Relaxed structures from a DFT study of these cases:
- an O vacancy with added F near the interface of monoclinic HfO2(001) on amorphous SiO2
- an O vacancy near the interface of monoclinic HfO2(001) on amorphous SiO2

They can include metastable forms and reference structures, such as a clean host or a free molecule. Learned potentials proposed many of the starting structures, and made any amorphous part.

A periodic cell (FHf50O177Si39, charge +1), relaxed in r2SCAN:
267
Lattice="11.4649 0 0 0.1224 11.5557 0 0 0 26.6217" pbc="T T T"
O 0.531 4.08 0.049
O 10.484 1.838 0.099
O 2.88 8.643 0.091
O 7.936 8.848 0.118
O 3.443 11.318 0.101
O 1.176 6.732 0.21
O 6.127 4.161 0.298
O 2.771 2.292 0.512
O 9.647 5.293 0.548
O 0.587 9.309 0.511
O 7.449 0.261 0.612
Hf 5.678 11.406 0.666
O 5.465 7.013 0.751
Hf 3.553 6.782 0.935
Hf 9.993 9.019 0.971
Hf 0.772 2.235 1.214
Hf 7.74 4.501 1.226
Hf 9.119 0.792 1.391
Hf 4.706 3.191 1.375
Hf 0.131 5.584 1.578
Hf 2.4 10.096 1.551
Hf 6.818 8.003 1.676
O 1.183 0.314 1.781
O 8.296 2.696 1.803
O 3.596 4.905 1.754
O 5.842 9.74 1.895
O 10.631 7.36 2.008
O 5.461 1.451 2.363
O 10.123 10.697 2.402
O 0.906 3.775 2.542
O 7.742 6.171 2.462
O 3.283 8.355 2.574
O 10.806 1.752 2.74
O 8.609 8.675 2.729
O 6.287 4.03 2.819
O 1.661 6.277 2.838
O 3.837 10.965 2.805
O 3.531 2.856 3.231
O 10.327 5.121 3.243
O 8.129 0.561 3.277
O 1.236 9.737 3.28
O 5.88 7.588 3.496
Hf 0.206 0.005 3.65
Hf 7.135 2.298 3.668
Hf 2.611 4.624 3.692
Hf 9.496 6.974 3.703
Hf 4.829 9.356 3.753
Hf 3.966 1.062 4.025
Hf 10.852 3.356 4.146
Hf 1.768 7.938 4.128
Hf 8.662 10.31 4.089
Hf 6.314 5.697 4.159
O 1.928 0.793 4.418
O 8.846 3.035 4.511
O 4.315 5.396 4.478
O 6.648 10.037 4.468
O 11.224 7.566 4.574
O 5.859 1.324 5.033
O 1.297 3.64 5.103
O 8.219 5.927 5.117
O 10.538 10.552 5.052
O 3.641 8.258 5.171
O 11.137 1.469 5.345
O 6.594 3.796 5.385
O 2.055 6.082 5.429
O 8.945 8.386 5.381
O 4.373 10.728 5.384
O 3.586 2.061 5.906
O 1.362 8.977 5.943
O 8.271 11.312 5.927
O 10.489 4.379 5.969
O 5.955 6.608 6.047
Hf 1.582 1.746 6.28
Hf 8.478 4.047 6.344
Hf 10.848 8.625 6.344
Hf 6.281 10.97 6.3
Hf 3.923 6.366 6.365
Hf 9.899 0.414 6.707
Hf 5.311 2.776 6.688
Hf 0.759 5.069 6.783
Hf 7.716 7.326 6.763
Hf 3.1 9.661 6.756
O 8.958 2.228 7.147
O 4.361 4.558 7.149
O 6.726 9.116 7.106
O 2.138 11.453 7.054
O 11.293 6.86 7.246
O 6.187 1.078 7.65
O 1.644 3.366 7.715
O 10.868 10.279 7.654
O 8.572 5.649 7.774
O 4.001 7.951 7.784
O 0.089 1.294 7.957
O 7.009 3.626 8.002
O 4.801 10.515 7.999
O 2.426 5.939 8.061
O 9.323 8.196 8.059
O 8.784 0.054 8.527
O 4.255 2.473 8.521
O 2.01 9.306 8.543
O 11.142 4.709 8.633
O 6.649 7.007 8.671
Hf 7.899 1.858 8.908
Hf 5.688 8.751 8.888
Hf 1.073 11.121 8.88
Hf 3.299 4.245 8.978
Hf 10.218 6.51 9.078
Hf 4.673 0.689 9.241
Hf 0.153 2.898 9.373
Hf 7.099 5.179 9.436
Hf 9.36 9.826 9.37
Hf 2.48 7.56 9.471
O 2.711 0.251 9.667
O 7.311 9.543 9.81
O 9.627 2.418 9.877
O 5.087 4.904 9.882
O 0.52 7.106 9.933
O 11.232 10.137 10.196
O 6.551 0.797 10.26
O 2.018 3.192 10.305
O 8.947 5.357 10.41
O 7.312 3.268 10.54
O 4.434 7.85 10.451
O 0.469 0.99 10.552
F 5.057 10.29 10.563
O 2.842 5.628 10.659
O 9.672 7.896 10.753
O 4.309 1.638 11.054
O 2.073 8.82 11.165
O 8.98 10.954 11.163
O 11.243 3.859 11.265
Hf 2.319 1.199 11.532
Hf 9.209 3.607 11.597
O 6.703 6.124 11.555
Hf 4.715 5.872 11.673
Hf 11.547 8.207 11.748
Hf 7.138 10.438 11.689
Hf 6.131 2.161 11.81
Hf 10.775 11.532 11.847
Hf 1.542 4.575 12.043
Hf 3.776 9.381 11.992
O 3.051 11.126 12.339
Hf 8.416 6.988 12.428
O 5.01 3.837 12.504
O 7.598 8.759 12.464
O 1.453 6.829 12.595
O 11.007 9.819 12.708
O 9.654 1.647 12.813
O 2.535 2.869 12.844
O 7.232 0.655 12.903
O 0.729 0.619 13.144
O 7.61 3.055 13.051
O 9.354 4.914 13.106
O 3.967 7.679 13.089
O 5.469 10.492 13.057
O 10.488 7.04 13.208
O 3.279 5.345 13.304
O 4.77 1.564 13.594
Si 3.987 3.078 13.557
Si 2.679 6.819 13.649
Si 8.267 1.702 13.672
O 0.472 4.735 13.676
Si 10.588 5.543 13.975
Si 5.038 0.017 14.239
O 1.612 9.763 14.261
O 8.088 6.891 14.396
Si 0.856 11.247 14.464
O 10.804 11.015 15.038
O 3.867 3.465 15.072
O 2.247 7.338 15.119
O 3.946 10.958 15.067
O 8.208 1.667 15.291
O 6.145 0.229 15.38
O 8.949 9.122 15.539
O 10.406 5.358 15.57
Si 1.592 8.759 15.563
O 1.556 0.37 15.701
Si 8.241 7.662 15.792
O 11.505 8.641 15.965
Si 10.338 9.784 16.006
Si 6.888 1.366 16.248
Si 2.93 11.08 16.311
O 5.992 2.717 16.428
O 6.776 7.834 16.424
Si 4.597 3.558 16.501
O 2.447 9.563 16.693
O 4.772 5.139 16.761
O 9.074 6.928 17
Si 10.279 5.857 17.107
O 3.529 2.951 17.537
O 10.222 10.363 17.491
O 3.458 0.301 17.552
O 0.199 6.553 17.572
O 7.199 0.762 17.709
O 4.581 7.689 17.662
Si 6.089 8.303 17.794
Si 4.226 6.124 17.936
O 6.314 9.893 17.861
O 2.651 5.956 18.15
O 10.023 4.707 18.259
Si 3.089 1.656 18.381
O 1.511 1.639 18.691
Si 7.03 11.06 18.726
Si 1.236 6.361 18.792
Si 10.065 10.578 19.074
O 5.033 5.631 19.245
O 6.673 7.693 19.192
O 8.467 10.661 19.377
O 10.733 0.364 19.483
O 1.382 7.724 19.628
O 3.985 1.7 19.705
Si 10.733 4.384 19.718
O 0.672 5.192 19.753
Si 0.396 1.452 19.86
O 10.769 9.358 19.881
O 5.948 11.352 19.886
O 11.051 2.832 19.978
Si 6.176 6.423 20.062
O 7.427 5.46 20.345
Si 0.748 8.918 20.486
O 1.825 10.141 20.459
Si 4.831 0.764 20.706
O 9.827 4.843 20.98
O 1.197 1.011 21.221
O 5.857 1.698 21.519
O 5.481 6.812 21.484
Si 8.352 5.002 21.588
Si 2.204 11.242 21.603
O 3.812 11.539 21.587
O 5.231 4.182 21.977
O 0.553 8.48 22.04
O 7.76 3.581 22.166
Si 6.256 2.99 22.376
Si 5.038 5.686 22.559
O 8.31 6.167 22.741
O 1.712 10.605 23.036
O 3.542 5.817 23.093
Si 0.745 9.323 23.406
O 6.055 2.473 23.909
O 5.992 5.806 23.865
Si 7.382 6.578 24.021
O 10.772 9.793 23.959
O 10.123 0.69 24.325
O 7.107 8.144 24.275
O 11.241 2.974 24.409
O 1.69 4.701 24.355
Si 3.209 5.173 24.549
O 8.273 10.4 24.497
O 3.522 1.415 24.587
O 1.334 8.389 24.591
O 10.682 5.485 24.763
Si 9.802 10.755 24.798
Si 4.796 2.424 24.896
O 4.114 3.877 24.936
Si 0.321 4.354 25.058
Si 11.086 1.602 25.198
Si 7.268 9.403 25.295
O 8.116 6.006 25.362
O 1.117 1.057 25.677
O 3.453 6.221 25.7
O 5.934 10.189 25.716
Si 9.672 6.202 25.792
Si 2.752 1.083 25.976
O 10.127 7.713 26.013
Si 1.38 8.214 26.189
O 5.205 1.823 26.37
O 9.969 10.764 26.421

A periodic cell (FHf50O177Si39, charge +1), relaxed in HSE06:
267
Lattice="11.4649 0 0 0.1224 11.5557 0 0 0 26.6217" pbc="T T T"
O 10.494 1.844 0.104
O 0.527 4.092 0.052
O 2.88 8.657 0.092
O 7.941 8.854 0.107
O 3.451 11.336 0.106
O 1.188 6.748 0.221
O 6.14 4.162 0.309
O 2.779 2.309 0.516
O 9.637 5.306 0.537
O 0.591 9.319 0.513
O 7.457 0.279 0.61
Hf 5.693 11.419 0.653
O 5.463 7.031 0.753
Hf 3.553 6.796 0.93
Hf 9.999 9.029 0.965
Hf 0.781 2.247 1.215
Hf 7.745 4.507 1.239
Hf 9.123 0.806 1.396
Hf 4.711 3.205 1.381
Hf 0.127 5.599 1.579
Hf 2.402 10.11 1.554
Hf 6.817 8.019 1.671
O 1.191 0.328 1.787
O 8.303 2.705 1.814
O 3.606 4.923 1.764
O 5.842 9.756 1.891
O 10.629 7.37 2.011
O 5.46 1.467 2.364
O 10.122 10.71 2.401
O 0.902 3.791 2.541
O 7.738 6.186 2.462
O 3.277 8.369 2.574
O 10.817 1.762 2.739
O 8.612 8.686 2.722
O 6.297 4.04 2.825
O 1.657 6.284 2.84
O 3.836 10.971 2.814
O 3.53 2.867 3.225
O 10.322 5.132 3.234
O 8.133 0.571 3.276
O 1.238 9.75 3.277
O 5.88 7.601 3.486
Hf 0.209 0.014 3.648
Hf 7.138 2.304 3.669
Hf 2.613 4.635 3.688
Hf 9.495 6.983 3.699
Hf 4.829 9.366 3.749
Hf 3.963 1.074 4.025
Hf 10.851 3.367 4.146
Hf 1.763 7.948 4.128
Hf 8.66 10.32 4.089
Hf 6.311 5.711 4.16
O 1.928 0.807 4.421
O 8.848 3.046 4.514
O 4.316 5.406 4.483
O 6.648 10.048 4.47
O 11.222 7.579 4.575
O 5.854 1.338 5.033
O 1.293 3.654 5.102
O 8.213 5.944 5.116
O 10.534 10.569 5.051
O 3.635 8.273 5.169
O 11.142 1.48 5.342
O 6.6 3.807 5.383
O 2.06 6.093 5.425
O 8.95 8.397 5.377
O 4.38 10.735 5.383
O 3.587 2.076 5.899
O 1.362 8.989 5.938
O 8.272 11.325 5.92
O 10.489 4.396 5.96
O 5.954 6.626 6.038
Hf 1.584 1.762 6.275
Hf 8.481 4.061 6.338
Hf 10.85 8.64 6.339
Hf 6.284 10.985 6.294
Hf 3.925 6.382 6.359
Hf 9.897 0.43 6.705
Hf 5.31 2.795 6.686
Hf 0.757 5.085 6.781
Hf 7.715 7.343 6.761
Hf 3.099 9.677 6.754
O 8.958 2.241 7.147
O 4.362 4.575 7.15
O 6.728 9.133 7.107
O 2.137 11.467 7.052
O 11.292 6.875 7.246
O 6.182 1.094 7.647
O 10.864 10.295 7.649
O 1.64 3.383 7.713
O 8.566 5.667 7.768
O 3.997 7.969 7.779
O 0.093 1.306 7.951
O 7.013 3.637 7.995
O 4.805 10.528 7.995
O 2.43 5.952 8.055
O 9.326 8.208 8.056
O 8.781 0.067 8.519
O 4.254 2.488 8.511
O 2.011 9.323 8.538
O 11.141 4.722 8.621
O 6.647 7.022 8.659
Hf 7.897 1.87 8.9
Hf 5.687 8.762 8.879
Hf 1.072 11.134 8.872
Hf 3.3 4.258 8.97
Hf 10.217 6.52 9.071
Hf 4.669 0.705 9.233
Hf 0.149 2.912 9.368
Hf 7.096 5.193 9.429
Hf 9.353 9.84 9.367
Hf 2.473 7.573 9.466
O 2.708 0.275 9.658
O 7.306 9.557 9.813
O 9.626 2.429 9.871
O 5.086 4.92 9.878
O 0.518 7.116 9.934
O 11.223 10.162 10.186
O 6.543 0.817 10.256
O 2.011 3.213 10.302
O 8.942 5.365 10.393
O 4.425 7.87 10.442
O 7.315 3.279 10.527
O 0.473 1.006 10.55
F 5.053 10.301 10.562
O 2.845 5.642 10.652
O 9.676 7.901 10.752
O 4.306 1.661 11.039
O 11.239 3.876 11.249
O 2.069 8.82 11.16
O 8.979 10.961 11.16
Hf 2.325 1.216 11.522
O 6.702 6.142 11.542
Hf 9.209 3.618 11.582
Hf 4.714 5.889 11.662
Hf 11.545 8.211 11.747
Hf 7.14 10.449 11.691
Hf 6.125 2.181 11.802
Hf 10.778 11.541 11.84
Hf 1.538 4.59 12.033
Hf 3.768 9.393 11.985
O 3.041 11.135 12.317
Hf 8.409 7.001 12.434
O 5.011 3.859 12.496
O 7.591 8.772 12.466
O 1.45 6.83 12.595
O 11.02 9.83 12.698
O 9.646 1.653 12.805
O 2.537 2.887 12.837
O 7.222 0.673 12.896
O 7.614 3.066 13.033
O 0.717 0.619 13.148
O 9.342 4.934 13.087
O 3.965 7.676 13.068
O 5.46 10.512 13.053
O 10.482 7.046 13.209
O 3.275 5.348 13.294
Si 3.985 3.109 13.547
O 4.771 1.592 13.571
Si 2.681 6.823 13.64
Si 8.262 1.716 13.661
O 0.458 4.739 13.659
Si 10.577 5.545 13.963
Si 5.035 0.05 14.223
O 1.615 9.768 14.259
O 8.075 6.892 14.397
Si 0.838 11.238 14.461
O 3.93 11.023 15.049
O 10.794 10.991 15.043
O 3.884 3.478 15.066
O 2.265 7.351 15.106
O 8.2 1.687 15.277
O 6.136 0.261 15.367
O 10.397 5.338 15.554
Si 1.617 8.77 15.56
O 8.977 9.082 15.561
O 1.525 0.363 15.705
Si 8.241 7.64 15.802
O 11.541 8.648 15.992
Si 10.353 9.765 16.023
Si 6.887 1.386 16.24
Si 2.921 11.103 16.297
O 5.998 2.738 16.435
O 6.783 7.842 16.436
Si 4.6 3.574 16.5
O 2.486 9.573 16.673
O 4.76 5.153 16.764
O 9.055 6.874 16.999
Si 10.269 5.817 17.096
O 3.433 0.32 17.545
O 3.533 2.961 17.529
O 10.223 10.343 17.504
O 0.182 6.52 17.561
O 7.198 0.767 17.693
O 4.585 7.698 17.664
Si 6.091 8.309 17.801
Si 4.216 6.138 17.937
O 6.322 9.896 17.873
O 10.026 4.663 18.243
O 2.642 5.981 18.153
Si 3.081 1.674 18.376
O 1.508 1.675 18.694
Si 7.033 11.076 18.72
Si 1.215 6.353 18.786
Si 10.064 10.589 19.08
O 5.018 5.641 19.244
O 6.668 7.694 19.196
O 8.469 10.691 19.377
O 10.742 0.373 19.459
O 1.328 7.715 19.623
O 3.978 1.706 19.697
Si 10.726 4.369 19.711
O 0.663 5.177 19.742
Si 0.398 1.455 19.858
O 10.754 9.381 19.912
O 5.954 11.378 19.876
O 11.046 2.826 20.005
Si 6.163 6.426 20.058
O 7.406 5.455 20.335
Si 0.73 8.913 20.495
O 1.825 10.116 20.459
Si 4.826 0.774 20.696
O 9.809 4.846 20.955
O 1.2 0.99 21.207
O 5.838 1.71 21.518
O 5.468 6.819 21.476
Si 8.34 5.003 21.57
Si 2.208 11.225 21.59
O 3.812 11.531 21.565
O 5.232 4.195 21.986
O 0.547 8.475 22.048
O 7.753 3.586 22.156
Si 6.251 2.998 22.374
Si 5.036 5.699 22.56
O 8.304 6.176 22.711
O 1.722 10.596 23.025
O 3.542 5.824 23.096
Si 0.749 9.325 23.406
O 6.054 2.477 23.904
O 5.996 5.84 23.854
Si 7.392 6.601 23.996
O 10.782 9.809 23.956
O 10.14 0.7 24.33
O 7.125 8.166 24.255
O 11.242 2.985 24.416
O 1.699 4.695 24.36
Si 3.213 5.178 24.549
O 8.286 10.414 24.491
O 3.525 1.43 24.591
O 1.334 8.402 24.597
O 10.697 5.497 24.764
Si 9.813 10.767 24.796
Si 4.799 2.435 24.894
O 4.125 3.889 24.931
Si 0.327 4.362 25.062
Si 11.095 1.615 25.206
O 8.134 6.028 25.326
Si 7.281 9.415 25.284
O 1.129 1.084 25.69
O 3.45 6.222 25.702
O 5.95 10.201 25.708
Si 9.677 6.212 25.782
Si 2.765 1.102 25.985
O 10.141 7.716 26.02
Si 1.383 8.225 26.193
O 5.201 1.835 26.369
O 9.972 10.77 26.417

A periodic cell (FHf50O177Si39, net moment 1 μB), relaxed in HSE06:
267
Lattice="11.4649 0 0 0.1224 11.5557 0 0 0 26.6217" pbc="T T T"
O 10.496 1.845 0.107
O 0.525 4.098 0.057
O 2.874 8.665 0.093
O 7.938 8.856 0.106
O 3.454 11.342 0.107
O 1.183 6.753 0.219
O 6.144 4.171 0.306
O 2.776 2.316 0.516
O 9.633 5.312 0.533
O 0.586 9.324 0.518
O 7.458 0.281 0.613
Hf 5.692 11.427 0.668
O 5.453 7.041 0.759
Hf 3.544 6.804 0.945
Hf 9.994 9.036 0.975
Hf 0.78 2.252 1.227
Hf 7.744 4.512 1.245
Hf 9.121 0.813 1.409
Hf 4.716 3.214 1.391
Hf 0.125 5.606 1.589
Hf 2.401 10.118 1.562
Hf 6.813 8.023 1.679
O 1.191 0.336 1.787
O 8.305 2.711 1.812
O 3.604 4.926 1.757
O 5.842 9.763 1.89
O 10.623 7.374 2.007
O 5.461 1.47 2.36
O 10.121 10.715 2.4
O 0.902 3.797 2.545
O 7.736 6.193 2.461
O 3.277 8.377 2.573
O 10.815 1.768 2.743
O 8.61 8.694 2.722
O 6.295 4.043 2.82
O 1.663 6.294 2.832
O 3.838 10.98 2.812
O 3.537 2.878 3.229
O 10.325 5.141 3.238
O 8.136 0.581 3.283
O 1.239 9.761 3.28
O 5.883 7.613 3.489
Hf 0.207 0.025 3.662
Hf 7.139 2.315 3.681
Hf 2.612 4.644 3.697
Hf 9.493 6.994 3.711
Hf 4.831 9.378 3.758
Hf 3.961 1.082 4.037
Hf 1.763 7.957 4.137
Hf 8.659 10.327 4.104
Hf 10.851 3.374 4.162
Hf 6.313 5.717 4.169
O 1.926 0.819 4.418
O 8.848 3.056 4.511
O 4.315 5.424 4.47
O 6.646 10.063 4.466
O 11.221 7.592 4.57
O 5.856 1.35 5.031
O 1.297 3.667 5.101
O 8.215 5.957 5.114
O 10.535 10.583 5.052
O 3.635 8.288 5.166
O 11.143 1.493 5.346
O 6.601 3.817 5.372
O 2.061 6.106 5.417
O 8.951 8.411 5.373
O 4.379 10.749 5.38
O 3.588 2.076 5.902
O 1.361 8.995 5.938
O 8.272 11.321 5.932
O 10.489 4.395 5.969
O 5.952 6.632 6.034
Hf 1.584 1.771 6.288
Hf 10.847 8.653 6.349
Hf 6.279 10.997 6.308
Hf 8.476 4.054 6.357
Hf 3.924 6.393 6.364
Hf 9.886 0.453 6.73
Hf 5.317 2.807 6.698
Hf 0.756 5.102 6.79
Hf 7.712 7.355 6.77
Hf 3.099 9.688 6.764
O 2.133 11.473 7.047
O 8.937 2.238 7.14
O 4.349 4.581 7.127
O 6.726 9.147 7.099
O 11.289 6.889 7.236
O 6.176 1.099 7.645
O 1.638 3.393 7.707
O 10.863 10.301 7.654
O 8.57 5.671 7.765
O 3.997 7.978 7.772
O 0.097 1.315 7.952
O 7.002 3.646 7.976
O 2.429 5.965 8.046
O 4.801 10.533 7.99
O 9.325 8.217 8.053
O 8.801 0.086 8.549
O 4.256 2.51 8.509
O 2.012 9.332 8.541
O 11.169 4.755 8.626
O 6.647 7.05 8.637
Hf 5.686 8.777 8.886
Hf 1.067 11.145 8.88
Hf 7.879 1.877 8.963
Hf 3.301 4.272 8.972
Hf 10.21 6.528 9.086
Hf 4.672 0.72 9.239
Hf 0.158 2.935 9.376
Hf 7.104 5.21 9.426
Hf 9.361 9.844 9.382
Hf 2.472 7.578 9.472
O 2.704 0.281 9.648
O 9.634 2.54 9.777
O 5.06 4.986 9.836
O 7.315 9.555 9.811
O 0.514 7.132 9.932
O 6.528 0.765 10.241
O 11.236 10.166 10.196
O 2.036 3.214 10.301
O 8.939 5.421 10.412
O 4.415 7.887 10.431
O 7.216 3.407 10.497
O 0.468 1.014 10.558
F 5.058 10.296 10.564
O 2.821 5.65 10.656
O 9.683 7.926 10.749
O 4.325 1.646 11.04
O 2.068 8.809 11.17
O 8.996 10.942 11.176
O 11.246 3.845 11.255
Hf 2.349 1.216 11.512
O 6.682 6.16 11.524
Hf 9.146 3.523 11.563
Hf 4.711 5.868 11.657
Hf 7.154 10.432 11.706
Hf 6.209 2.158 11.795
Hf 11.548 8.203 11.755
Hf 10.79 11.537 11.86
Hf 1.528 4.568 12.037
Hf 3.777 9.384 11.981
O 3.04 11.123 12.303
Hf 8.418 6.957 12.391
O 5.035 3.866 12.473
O 7.602 8.743 12.454
O 1.44 6.824 12.612
O 11.04 9.823 12.716
O 2.561 2.873 12.836
O 9.677 1.63 12.857
O 7.254 0.605 12.957
O 7.598 3.043 13.114
O 9.316 4.904 13.058
O 3.966 7.664 13.063
O 5.462 10.485 13.066
O 0.732 0.611 13.168
O 10.474 7.015 13.195
O 3.27 5.336 13.296
Si 4.026 3.094 13.515
O 4.811 1.582 13.56
Si 2.684 6.81 13.637
Si 8.276 1.682 13.686
O 0.448 4.715 13.663
Si 10.549 5.501 13.932
Si 5.058 0.049 14.217
O 1.63 9.762 14.273
O 8.063 6.861 14.374
Si 0.845 11.227 14.473
O 3.929 3.465 15.04
O 3.928 11.054 15.038
O 2.285 7.341 15.112
O 10.803 10.974 15.062
O 8.221 1.651 15.311
O 6.128 0.246 15.399
O 10.367 5.297 15.534
O 9.003 9.042 15.532
Si 1.641 8.76 15.566
O 1.518 0.345 15.733
Si 8.242 7.612 15.768
O 0.106 8.641 16.019
Si 10.362 9.736 16.021
Si 6.897 1.372 16.252
Si 2.934 11.097 16.294
O 6.793 7.847 16.421
O 6.016 2.73 16.458
Si 4.616 3.561 16.482
O 2.525 9.561 16.673
O 4.761 5.141 16.761
O 9.043 6.847 16.982
Si 10.252 5.784 17.067
O 3.534 2.951 17.503
O 0.173 6.478 17.534
O 10.184 10.293 17.508
O 3.437 0.307 17.555
O 7.198 0.759 17.715
O 4.594 7.684 17.657
Si 6.101 8.296 17.789
Si 4.213 6.127 17.928
O 6.324 9.882 17.889
O 2.638 5.981 18.149
O 10.009 4.641 18.232
Si 3.086 1.673 18.362
O 1.512 1.684 18.686
Si 7.03 11.067 18.732
Si 1.199 6.334 18.764
Si 10.052 10.574 19.076
O 5.005 5.63 19.243
O 6.675 7.671 19.184
O 10.746 0.362 19.418
O 8.463 10.688 19.401
O 1.291 7.699 19.604
O 3.978 1.714 19.69
Si 10.713 4.353 19.695
O 0.653 5.158 19.726
Si 0.392 1.445 19.835
O 10.743 9.383 19.932
O 5.947 11.372 19.886
O 11.031 2.81 19.997
Si 6.156 6.413 20.05
O 7.394 5.437 20.331
Si 0.72 8.898 20.493
O 1.826 10.093 20.452
Si 4.817 0.777 20.691
O 9.801 4.835 20.945
O 1.184 0.971 21.187
O 5.825 1.712 21.522
O 5.464 6.816 21.468
Si 8.334 4.997 21.566
Si 2.199 11.213 21.577
O 3.799 11.532 21.554
O 5.226 4.197 21.991
O 0.549 8.46 22.049
O 7.748 3.582 22.158
Si 6.244 2.998 22.377
Si 5.034 5.704 22.56
O 8.3 6.179 22.698
O 1.716 10.59 23.014
O 3.541 5.834 23.1
Si 0.742 9.321 23.403
O 5.998 5.851 23.849
O 6.051 2.479 23.908
O 10.773 9.812 23.939
Si 7.395 6.612 23.989
O 7.126 8.176 24.249
O 10.143 0.702 24.331
O 11.245 2.988 24.423
O 1.7 4.7 24.365
O 8.284 10.42 24.489
O 3.524 1.44 24.595
Si 3.212 5.189 24.557
O 1.326 8.409 24.601
O 10.699 5.501 24.764
Si 9.812 10.769 24.795
Si 4.798 2.443 24.901
O 4.128 3.899 24.927
Si 0.328 4.367 25.069
Si 11.098 1.616 25.212
O 8.14 6.036 25.312
Si 7.279 9.424 25.288
O 1.131 1.08 25.684
O 3.448 6.233 25.706
O 5.95 10.211 25.709
Si 9.68 6.221 25.783
Si 2.764 1.108 25.99
O 10.14 7.726 26.016
Si 1.377 8.232 26.199
O 5.202 1.846 26.372
O 9.975 10.769 26.412
